{"formula": "triclinic Cs2Sb2TeSe3", "sg": "P1, No. 1", "xc": "hybrid DFT (HSE06)", "calculated band gap Eg [eV]": 2.1}
{"formula": "orthorhombic Cl", "sg": "Cmce, No. 64", "case": "at 3 GPa", "xc": "DFT (LDA)", "calculated band gap Eg [eV]": 1.7}
{"formula": "trigonal CuAl2GeO6", "sg": "P-3m1, No. 164", "xc": "rev-vdW-DF2", "D(E) averaged from about 0.2 eV below to about 0.2 eV above EF [states/eV per atom]": 0.331, "spin polarization near EF [%]": -93.03, "maximum local spin moment [μB]": 0.683}
{"formula": "tetragonal CaCoGe", "sg": "P4/nmm, No. 129", "xc": "SevenNet-l3i5 (machine-learned potential)", "remark": "doubtful: it relaxed to a cell whose proportions differ from the given one's by over 8%", "ΔHf [eV/atom]": -0.5}
{"formula": "KSrSb", "sg": "P63/mmc", "xc": "MACE-MPA-0 (machine-learned potential)", "cell volume per atom [Å³ per atom]": 35}
{"formula": "tetragonal AgAlTe2", "sg": "I-42d, No. 122", "case": "at 3 GPa", "xc": "LMBJ", "calculated band gap Eg [eV]": 2.2, "expt.": "AgAlTe2 (I-42d) at ambient pressure: band gap = 2.27 eV"}
{"formula": "trigonal CsSnPBr6", "sg": "P312, No. 149", "xc": "vdW-DF-cx", "cell volume per atom [Å³ per atom]": 39}
{"formula": "monoclinic BiO2", "sg": "C2/c, No. 15", "xc": "DFT (LDA)", "B0 [GPa]": 125}
{"formula": "tetragonal Al4Co5", "sg": "I4/mmm, No. 139", "xc": "MACE-MPA-0 (machine-learned potential)", "ΔHf [eV/atom]": -0.3}
{"formula": "trigonal WMo3S7Se", "sg": "P3m1, No. 156", "xc": "rVV10", "Hill-averaged shear modulus GH [GPa]": 35.94, "polycrystalline Young's modulus (Hill) [GPa]": 89.12, "elastic constant C11 [GPa]": 205.1, "elastic constant C12 [GPa]": 52.42, "elastic constant C13 [GPa]": 13.13}
{"formula": "ScCoF6", "sg": "R-3", "case": "on the lattice of TlCoF6", "xc": "DFT (LDA)", "remark": "doubtful: the average over energy may be far from the value at the Fermi level itself, and can even change the other way", "D(E) averaged from about 0.2 eV below to about 0.2 eV above EF [states/eV per atom]": 0.921}
{"formula": "Ag2Au6GaSb", "sg": "C2", "xc": "DFT-PBEsol", "ΔHf [eV/atom]": 0.0}
{"formula": "triclinic TaV5Nb", "sg": "P-1, No. 2", "case": "at 10 GPa", "xc": "DFT-PBEsol", "calculated band gap Eg [eV]": 0.0}
{"formula": "monoclinic Ti4Co2AgIn4", "sg": "P2/m, No. 10", "case": "+2.4% biaxial strain in the (001) plane, other dimensions held", "xc": "DFT-PBEsol", "remark": "doubtful: the average over energy may be far from the value at the Fermi level itself, and can even change the other way", "D(E) averaged from about 0.4 eV below to about 0.4 eV above EF [states/eV per atom]": 0.739}
{"formula": "monoclinic Mg5FeS6", "sg": "C2/m, No. 12", "xc": "DFT-PBEsol", "total magnetic moment per atom [μ_B/atom]": 0.3}
{"formula": "Ti5W4", "sg": "I4/mmm", "xc": "PET-OMAD-S (machine-learned potential)", "ΔHf [eV/atom]": 0.0}
{"formula": "cubic TaCo4Cu", "sg": "F-43m, No. 216", "xc": "EAM (force field)", "speed of sound (longitudinal, polycrystalline) [km/s]": 4.875, "transverse acoustic velocity vT in polycrystalline form [km/s]": 2.452, "elastic-constant Debye temperature TD [K]": 353.9}
{"formula": "tetragonal MgScZr", "sg": "I4mm, No. 107", "xc": "MS0", "cell volume per atom [Å³ per atom]": 24}
{"formula": "Nb6MoCu5", "sg": "Immm", "xc": "DFT-PBEsol", "D(E) averaged from about 0.4 eV below to about 0.4 eV above EF [states/eV per atom]": 0.792}
{"formula": "ZnGeO3 ilmenite", "case": "+4.5% shear strain between [1-100] and [0001]", "xc": "DFT (r2SCAN)", "remark": "doubtful", "directional harmonic mean hole mass ⟨1/mh*⟩⁻¹ [m_e]": 2.479}
{"formula": "orthorhombic Sn5Zn2Se3Te4", "sg": "Imm2, No. 44", "xc": "DFT-PBEsol", "cell parameter a [Å]": 4.169, "unit-cell parameter b [Å]": 6.080, "c-axis lattice parameter [Å]": 29.53, "density [g cm⁻³]": 6.530, "nearest-neighbor distance averaged over all atoms [Å]": 2.892}
{"formula": "monoclinic C2CuN2Se2", "sg": "P2_1/c, No. 14", "case": "on the lattice of C2HgN2Se2", "xc": "rVV10", "calculated band gap Eg [eV]": 0.0}
{"formula": "tetragonal MnFeZrGe2", "sg": "I-4m2, No. 119", "case": "+3% biaxial strain in the (110) plane", "xc": "CHGNet 0.3.0 (machine-learned potential)", "cell volume per atom [Å³ per atom]": 16}
{"formula": "monoclinic KCN", "sg": "Cc, No. 9", "case": "at 2 GPa", "xc": "hybrid DFT (HSE06)", "absorption edge at α = 10 μm⁻¹ [eV]": 7.500, "R at 589 nm [%]": 4.561, "real refractive index (589 nm)": 1.543, "extinction coefficient at 589 nm": 0.000, "real refractive index (193 nm)": 1.751, "extinction coefficient at 193 nm": 0.000, "expt.": "KCN (Fm-3m) at ambient pressure: refractive index = 1.41 (single crystal, at 589 nm, 298 K)"}
{"formula": "La6Bi3PSe2", "sg": "C2/m", "xc": "MACE-MPA-0 (machine-learned potential)", "remark": "without LO-TO splitting", "ω_max(Γ) [cm-1]": 208}
{"formula": "orthorhombic NiCu5", "sg": "Cmmm, No. 65", "xc": "DFT (r2SCAN)", "cell parameter a [Å]": 3.578, "unit-cell parameter b [Å]": 10.62, "c-axis lattice parameter [Å]": 3.544, "density [g cm⁻³]": 9.280, "nearest-neighbor distance averaged over all atoms [Å]": 2.497, "shortest bond length from Ni to its first coordination sphere [Å]": 2.495}
{"formula": "TiTlBr6", "sg": "R-3", "xc": "SevenNet-l3i5 (machine-learned potential)", "cell volume per atom [Å³ per atom]": 36}
{"formula": "orthorhombic NbCu3Al", "sg": "Cmcm, No. 63", "xc": "PET-OMAD-S (machine-learned potential)", "cell volume per atom [Å³ per atom]": 13}
{"formula": "monoclinic C12H16CdN2O8", "sg": "C2/m, No. 12", "xc": "r2SCAN+D3(BJ)-ATM", "ΔHf [eV/atom]": -0.6}
{"formula": "tetragonal SrPdAuAsSb", "sg": "P4/nmm, No. 129", "xc": "vdW-DF", "D(E) averaged from about 0.2 eV below to about 0.2 eV above EF [states/eV per atom]": 0.354}
{"formula": "tetragonal SrSnSe2", "sg": "P4/mmm, No. 123", "xc": "WC", "ΔHf [eV/atom]": -1.3}
{"formula": "monoclinic Co3PtGe4", "sg": "C2/m, No. 12", "xc": "r2SCAN+rVV10", "cell volume per atom [Å³ per atom]": 14}